Compound & Space group & Functional & Magnetic moment per atom [Bohr magnetons per atom] \\
\hline
CuK₃I₄ & I4̄3m, #217 & r²SCAN+rVV10 & 0.00 \\